We ran r²SCAN+U on a neutral Mn vacancy in PbMnTeO6 (space group P312) (Mn-rich) and found that its formation energy is 9.89 eV.
When bismuth scandium selenide (BiScSe<sub>3</sub>) (space group P2<sub>1</sub>/m) is calculated with DD-r²SCANH with spin-orbit coupling, the calculated band gap is 0.96 eV.
When MoSeS (space group Pnma) is calculated with r²SCAN+D4, the density is 5.84 g/cm³ and the energy above competing phases is 1 meV/atom.
We ran DFT (r2SCAN) on the (1 0 1) surface of Fe<sub>2</sub>AlB<sub>2</sub> MAB phase and found that its work function is 4.85 eV.